Calculations on Rh on Ga's site in zinc-blende GaP [F-43m] with DD-RSH-CAM yield a minimum Rh–P interatomic distance in charge state +2 of 2.26 angstrom, a magnitude of the Rh displacement from its lattice site for defect charge +2 of 0.09 angstrom, a minimum Rh–P interatomic distance in charge state +1 of 2.27 angstrom, a magnitude of the Rh displacement from its lattice site for defect charge +1 of 0.03 angstrom, a minimum Rh–P interatomic distance in charge state 0 of 2.25 angstrom and a magnitude of the Rh displacement from its lattice site for defect charge 0 of 0.25 angstrom.
With rev-vdW-DF2, we obtain for Al(acac)(CH3)_ad → Al(acac)_ad + CH3_ad on ruthenium (10-11) (acac: acetylacetonate) a d(Al–C) at the transition state for the bond being cleaved of 2.66 angstrom, an abs(ν_imag) at the TS, rigid slab of 133 cm-1, a transition-state net Bader charge of the adsorbate of 0.24 e and a ΔZPE‡ (forward) of -0.03 eV.
Calculations on gaseous GeClF3 with ωB97X-D3(BJ) yield a permanent dipole moment of 1.20 D.
Calculations on the aqueous cleavage of the Si-N bond of Si(NH2)2-NH in the ring Si(NH2)2NH(SiH2NH)3 (a cluster model of silicon nitride) by HF2⁻ (3 further explicit waters, etchant at 1 mol/L, associative path) with LC-ωPBE-D3(BJ)/SMD//B3LYP-D4 (remark: this method missed its lab check) yield a ΔG of the product complex vs. separated reactants (25 °C) of -45.5 kJ/mol.
With HSE06 on r2SCAN geometries, we obtain for an O atom (bonded to 3 Ga at 1.85 to 1.93 Å) (the lower in coupling of 2 such) in amorphous InGaO_x (In/Ga = 1/5) (pristine, quenched model 8) (remark: such values missed their lab check; a learned potential made the glass) a C_Q(¹⁷O) of 5.42 MHz.
With HSE06 on r2SCAN geometries, we obtain for an O atom (bonded to 1 Ga and 3 Zn; 3.12 Å from the defect) at an O vacancy holding one H (charge +1; as H on metal; the missing O was bonded to 1 Ga and 2 Zn; nearest metals Zn at 1.7 Å, Zn at 2.0 Å, Ga at 2.9 Å, Ga at 3.0 Å and Ga at 3.4 Å) in amorphous Ga-Zn oxide (Ga:Zn = 1:1) (remark: such values missed their lab check; a learned potential made the glass) a C_Q(¹⁷O) of 3.28 MHz.
Calculations on the reaction Al(CH3CH(CH2)CH3)* + H* → Al* + CH3CH(CH3)CH3* on Al-terminated D023-ZrAl3(110) with rev-vdW-DF2 (remark: this method missed its lab check) yield an E_TS − E_IS, with the reactants adsorbed separately as the initial state of 1.80 eV.
Calculations on (CH3)3CNH2* dissociating into CH3C(CH2)(CH3)NH2* and H* on Mo (110) precovered with 1.1 methylbenzene per square nanometre (surface cell area 1.75 nm²) with optB88-vdW//rev-vdW-DF2 (remark: the same calculation in rev-vdW-DF2 missed its lab check on clean surfaces' barriers; any barrier to entering the layer is left out) yield an energy of the activated complex relative to the reactant in the gas phase of -0.54 eV.